GaN (gallium nitride), F_i-Mg_Ga, charge -2, atom: Mg with 1 F at 1.88 Å and 4 N at 2.05 to 2.14 Å, part of the defect
functional: r²SCAN ΔSCF
remark: such values missed their lab check, which had only other elements; the frozen core may make Mg's shifts 10 to 20% too large
Mg 2p core-level binding energy shift relative to substitutional Mg on the Ga site in charge state -1: -0.29 eV
initial-state term of ΔE_B(Mg 2p) (reference: Mg on the Ga site, defect charge -1): -0.36 eV
core-hole screening contribution to the Mg 2p binding-energy shift with respect to substitutional Mg_Ga with charge -1: 0.07 eV

SiO2 on Si(110), Si dangling bond (backed by three Si, a centre of the Pb family) near the interface, 0.8 Å into the Si from interface 2
functional: HSE06
remark: one site in one model; one charge is only metastable; this method failed its lab check
energy level above the valence band of silicon for a vertical change of charge state from 0 to -1: 1.41 eV
Franck-Condon relaxation energy in charge state -1 after the vertical transition from 0: 0.27 eV
energy level above the valence band of silicon for a vertical change of charge state from -1 to 0: 0.74 eV
Franck-Condon relaxation energy in charge state 0 after the vertical transition from -1: 0.40 eV
1D configuration coordinate offset ΔQ, charge states 0/-1: 2.7 amu^½ Å

Cr + Tl system (two neutral atoms in free space), ΔE = E_pair − ΣE_atom, lowest electronic state identified
functional: scalar-relativistic PBE0
remark: not checked against measurements; lacks spin-orbit coupling, which matters here
E_int at R = 1.6 Å: 16.93 eV
E_int at R = 1.8 Å: 7.307 eV
E_int at R = 2 Å: 2.876 eV
E_int at R = 2.2 Å: 0.800 eV
E_int at R = 2.4 Å: -0.297 eV
E_int at R = 2.6 Å: -0.778 eV

substitutional P atom in the top layer of Rh(100)
functional: RPBE on rescaled rev-vdW-DF2 geometries
remark: the same calculation in rev-vdW-DF2 missed its lab check on pure metals
energy change on replacing one rhodium atom with phosphorus drawn from gaseous PH3 less 3/2 H2, the removed atom going to solid rhodium: -1.35 eV
energy of segregation from the corresponding site 3.7 Å deep to this site (negative if favorable): -1.46 eV

amorphous InGaZnO_x (In/Ga/Zn molar ratio 2/1/2), O atom (neighbours In at 2.07 Å (which has 5 O), Zn at 2.08 Å (4 O), In at 2.11 Å (6 O), In at 2.18 Å (6 O)), melt-quench model no. 4, without defects, 1 eV smearing, energy calibration from the experimental ZnO peak position
functional: LAK with a full core hole on r²SCAN geometries
remark: not checked against measurements; a learned potential made the glass
O K-edge XANES peak height (absolute cross section, peak 1 of 2): 0.96 Mb
O K-edge XAS intensity at the top of peak 2 of 2 (as a cross section): 0.89 Mb

amorphous InGaZnO_x (In/Ga/Zn molar ratio 3/1/2), Ga atom (bonded to 4 O; 3.46 Å from the defect) at an O vacancy holding one H (charge +1; as H on metal; the missing O was bonded to 3 In; nearest metals In at 2.0 Å, In at 2.0 Å, In at 2.2 Å, Ga at 3.5 Å and Zn at 3.7 Å)
functional: r²SCAN
remark: not checked against measurements; a learned potential made the glass; without the cell's charged background, about 0.2 eV higher per unit of positive charge; with the core hole its sign may differ
initial-state gallium 1s core-electron binding energy minus its mean value in the film without defects: 0.07 eV
initial-state gallium 1s core-electron binding energy minus that of the same atom without the defect: 0.11 eV

CHC on Co(0001), 0.85 nm² surface supercell
functional: rev-vdW-DF2
remark: the surface itself rearranges
Φ at 9.4 adsorbates per nm²: 3.94 eV
average QTAIM (Bader) charge per adsorbate at 9.4 nm⁻²: -0.61 e

gaseous InCl2(NC4H8), name: dichloro(pyrrolidino)indium
functional: PBE0-D3(BJ)//ωB97X-D3(BJ)
remark: not checked against measurements
ionization energy without geometry relaxation: 8.33 eV
electron affinity (vertical): 0.53 eV
EA_adiab: 1.85 eV
VDE (anion): 2.62 eV

polar Pca2_1 Hf0.5Zr0.5O2(001) slab between the (110) faces of two molybdenum electrodes shorted together, 8 cation planes thick, ordered alloy, bcc Mo strained to fit the film, abrupt single-domain model, polarization counted from cubic fluorite, polarized from bottom to top, with one O vacancy between cation planes 6 and 7 from the bottom, on a site that is threefold in the bulk, one per 79 Å², neutral cell
functional: LDA on r²SCAN+rVV10 geometries
remark: not checked against measurements
vacancy creation energy referred to O2 at 0 K, with no correction: 6.82 eV

amorphous InGaZnO_x (In/Ga/Zn molar ratio 1/3/2), pristine structure
functional: LAK ΔSCF on r²SCAN geometries
remark: such values missed their lab check; a learned potential made the glass
change in the mean binding-energy difference O 1s less In 3d (relative to crystalline In2O3, highest of 6 quenched samples): 0.44 eV
1 × standard deviation of the change in the average binding-energy difference, O 1s minus In 3d, over 6 melt-quenched models: 0.13 eV
change in the mean binding-energy difference O 1s less Zn 2p (relative to crystalline ZnO, mean over 6 quenched samples): -0.23 eV
change in the mean binding-energy difference O 1s less Zn 2p (relative to crystalline ZnO, lowest of 6 quenched samples): -0.32 eV
change in the mean binding-energy difference O 1s less Zn 2p (relative to crystalline ZnO, highest of 6 quenched samples): -0.11 eV
1 × standard deviation of the change in the average binding-energy difference, O 1s minus Zn 2p, over 6 melt-quenched models: 0.1 eV

InN (indium nitride) (space group P6_3mc, No. 186), Si solute atom at an In lattice site near the I2 SF on (0001), charge state +1
functional: HSE06 on r²SCAN geometries
remark: not checked against measurements
dopant segregation energy at the site closest to the fault plane, taken from the side of the polar fault with the lower dopant energy, negative values meaning segregation is favored: 0.132 eV
minimum segregation energy over sites near the planar fault, for the side of the polar fault on which the defect has the lower energy, negative if bound to the fault: -0.005 eV

Σ59 (7-13)[11-2] symmetric tilt grain boundary in diamond-cubic Si
functional: r²SCAN
remark: not checked against measurements
excess energy of the grain boundary per unit area: 0.772 J/m²
BFV (boundary free volume per unit area): 0.05 Å

Al (aluminum) (space group Fm-3m, No. 225), isolated 0.69 nm thick (111) slab, 3 atomic planes, ordered array of 7.3 F adatoms per nm² on the upper surface
functional: PBEsol on rescaled r²SCAN geometries
remark: not checked against measurements; partly reconstructed from the ideal cut
surface binding energy per adsorbed F atom with respect to ½ F2 (negative if favourable, not ZPE-corrected): -4.09 eV

amorphous ternary oxide containing indium and zinc in a mole ratio of 1 to 2, In atom (neighbours O at 2.06, 2.11, 2.14, 2.17 and 2.20 Å; nearest metal Zn at 2.99 Å; 2.36 Å from the defect) at an O vacancy (charge +2; the missing O was bonded to 3 In and 2 Zn; nearest metals Zn at 2.2 Å, In at 2.4 Å, In at 2.4 Å, Zn at 2.4 Å and In at 2.6 Å)
functional: LAK on r²SCAN geometries
remark: such values missed their lab check, which had only other elements; a learned potential made the glass
QCC C_Q for In-115: 230 MHz
asymmetry η_Q of the quadrupole coupling tensor: 0.84

interstitial H at the coincidence interface of Al-terminated θ-CuAl2(001) with two sheets of graphene, one solute per 1.08 nm² of interface, 3:20 surface-cell match, rotation angle 15°, graphene under 3.5% and -0.4% in-plane strain
functional: rev-vdW-DF2
remark: the same calculation in r2SCAN missed its lab check; an idealized interface, with no sites tried inside the graphene
strengthening/embrittling energy per solute atom in the Rice-Wang model (solute on the cleaved graphene face, embrittling when negative): 1.34 eV

amorphous In-Ga oxide (In:Ga = 2:1), O atom (bonded to 3 In and 1 Ga; 3.51 Å from the defect) at an O vacancy holding one H (charge +1; as H on metal; the missing O was bonded to 1 In and 2 Ga; nearest metals Ga at 2.1 Å, Ga at 2.5 Å, In at 3.1 Å, Ga at 3.2 Å and Ga at 3.6 Å)
functional: r²SCAN
remark: not checked against measurements; a learned potential made the glass; without the cell's charged background, about 0.2 eV higher per unit of positive charge; with the core hole its sign may differ
initial-state oxygen 1s core-electron binding energy minus its mean value in the film without defects: 0.68 eV
initial-state oxygen 1s core-electron binding energy minus that of the same atom without the defect: 0.13 eV

slab model of the orthorhombic Pca21 Hf0.5Zr0.5O2 (111) surface (free-standing, 8 cation layers), c as the polar axis, Hf layers alternating with Zr layers, 45 Å² surface cell with 1 H⁺ bound to the negative side and 1 OH⁻ to the positive side
functional: r²SCAN+rVV10
remark: not checked against measurements
mean d(M–O_2c) at the P⁺ surface: 2.02 Å
mean Bader charge q_B of μ_2-O at the surface on the positive side of the polarization: -1.28 e
mean d(M–O_3c) at the P⁺ surface: 2.18 Å
mean Bader charge q_B of μ_3-O at the surface on the positive side of the polarization: -1.33 e
mean d(M–O_4c) at the P⁺ surface: 2.19 Å
mean Bader charge q_B of μ_4-O at the surface on the positive side of the polarization: -1.35 e

step in which adsorbed HCOOH and adsorbed I react to give adsorbed HCOO and adsorbed HI on Cu(111)
functional: harmonic transition-state theory on optB88-vdW//rev-vdW-DF2
remark: the same calculation in rev-vdW-DF2 missed its lab check on barriers
log10 of the forward rate constant in site⁻¹ s⁻¹ at 200 °C and unit coverages: 2.4
log10 of the forward rate constant in site⁻¹ s⁻¹ at 300 °C and unit coverages: 4.2
log10 of the forward rate constant in site⁻¹ s⁻¹ at 400 °C and unit coverages: 5.4
log10 of the backward rate constant in site⁻¹ s⁻¹ at 300 °C and unit coverages: 12.8

wz-GaN with a cation-site Lu concentration of 41.7%, fully relaxed, one Ga28Lu20N48 SQS, uniform switching through the layered hexagonal (P6_3/mmc) structure
functional: r²SCAN+rVV10
mean anion displacement relative to the cations: 1.157 Å
effective charge of an anion over its travel: -3.04 e

α-quartz SiO2(0001) with 9.7 F per nm², recoil ejection of SiF2 from the surface, outward momentum normal to the surface imparted to the entire SiF2 moiety, attached via 2 Si–O bonds with its Si lying 1.29 Å beneath the topmost atom, 1.44 nm² simulation cell, 0 K
functional: PBEsol on r²SCAN geometries
remark: not checked against measurements
unrelaxed removal energy of neutral SiF2 (all atoms fixed): 10.45 eV

elementary step SiCH3(ads) + H(ads) → CH4(ads) + Si(ads) on Ru(0001)
functional: harmonic transition-state theory on optB88-vdW//rev-vdW-DF2
remark: the same calculation in rev-vdW-DF2 missed its lab check on barriers; only an estimate, as no saddle converged
log10 of the forward rate constant in site⁻¹ s⁻¹ at 200 °C and unit coverages: -10.1
log10 of the forward rate constant in site⁻¹ s⁻¹ at 300 °C and unit coverages: -6.0
log10 of the forward rate constant in site⁻¹ s⁻¹ at 400 °C and unit coverages: -3.1
log10 of the backward rate constant in site⁻¹ s⁻¹ at 300 °C and unit coverages: -1.3

Co + Zn system (two neutral atoms in free space), different orbitals for different spins, lowest state found
functional: scalar-relativistic r²SCAN
expectation value of S² at a separation of 2 Å: 3.80
expectation value of S² at a separation of 2.2 Å: 3.80

the gas-phase ion-pair formation e⁻ + C2HF5 → CF3CHF⁺ + F⁻ + e⁻, parent molecule: pentafluoroethane
functional: CCSD(T)//ωB97X-D3(BJ)
remark: not checked against measurements
minimum energy thermochemically required for the reaction at 0 K: 11.32 eV

hydrogenated amorphous silicon carbonitride (SiCN:H) with 39% H (modelled as Si36N22C28H54), reaction Si-C + NH3 → Si-NH2 + H-C of one molecule with one Si-C bond, at one 1.96 Å bond picked for a low transition state, with the attacked Si bonded to 1 N and 3 C, and the leaving C to 1 H and 3 Si at angles of 102°, 111° and 121° to the bond
functional: transition-state theory on r²SCAN+rVV10
remark: not checked against measurements; the glass is a bond-switching model; no tunnelling or back reaction
log10 of the pre-exponential factor in s⁻¹ at 900 °C, including the zero-point contribution: 11.4

HCl on NH-covered TiN(111) (θ = 1 ML NH, next-layer N sites), adsorbed without dissociation, 1.08/nm²
functional: vdW-DF2
remark: not checked against measurements; an idealized termination; at best metastable, as a reacted form is lower in r2SCAN+rVV10
adsorption energy (negative if bound): -0.26 eV

single oxygen vacancy co-decorated with H and F near the amorphous Al2O3/amorphous InGaZnO4 heterointerface, 1.2 Å into the a-Al2O3 from interface 1
functional: r²SCAN
remark: one site in one model; includes a wider rearrangement of the stack; a lower structure may be missing; not checked against measurements
ΔE of passivation exchanging atoms with molecular H2 and F2 (negative means exothermic), E_F = midgap of amorphous InGaZnO4: -4.16 eV
passivation reaction energy (negative if exothermic) from HF (Fermi level at mid-gap of amorphous InGaZnO4): -1.34 eV

Si + Lu system (two neutral atoms in free space), head-on impact, CM-frame energies, lowest electronic state obtained
functional: scalar-relativistic MP2
remark: not checked against measurements
distance of closest approach at 1 eV: 1.894 Å
distance of closest approach at 3 eV: 1.767 Å
distance of closest approach at 10 eV: 1.548 Å
distance of closest approach at 30 eV: 1.305 Å
distance of closest approach at 100 eV: 1.036 Å
distance of closest approach at 300 eV: 0.787 Å

abstraction IrF6(g) + SiCl3(g) → IrF5(g) + SiCl3F(g)
functional: ωB97X-D3(BJ)
remark: a ground state's spin is unsure
first product's Hirshfeld charge on iridium: 0.84 e

8.9° [111] asymmetric tilt grain boundary (0 1 -1)/(1 5 -6) in fcc Ir
functional: r²SCAN + Landauer transport
remark: this method missed its lab check
areal resistance: 0.290 fΩ m²
average electron reflection coefficient, incident from the (0 1 -1) grain: 36.5 %
average electron reflection coefficient, incident from the (1 5 -6) grain: 37.3 %
specific Landauer conductance (per unit area): 1.272 ×10¹⁵ S/m²

gaseous W(PH3)⁻, quartet, rearranged, anion of: (phosphine)tungsten
functional: ωB97X-D3(BJ)
zero-point energy: 0.557 eV
smallest harmonic wavenumber: 280 cm^-1
largest harmonic wavenumber: 2298 cm^-1

Ga adatom on suspended graphene containing a divacancy (DV)
functional: HSE06+rVV10 on r²SCAN+rVV10 geometries
remark: not checked against measurements; a trap on the path costs more to leave; leaving the opening costs more
barrier to cross the sheet from its landing position: 0.57 eV

monoclinic hafnium oxide, B_i defect, charge +2, spin 1/2, about C1 symmetry, nucleus: Hf with 7 O at 2.05 to 2.27 Å, 2.91 Å from the atom with the most spin
functional: HSE06
remark: this charge is never the stable one; the isotropic part lacks core polarization
¹⁷⁷Hf principal hyperfine coupling constant (smallest in magnitude): 14.9 MHz
¹⁷⁷Hf principal hyperfine coupling constant (middle by magnitude): 16.5 MHz
¹⁷⁷Hf HFC principal value A_ii (greatest in magnitude): 33.0 MHz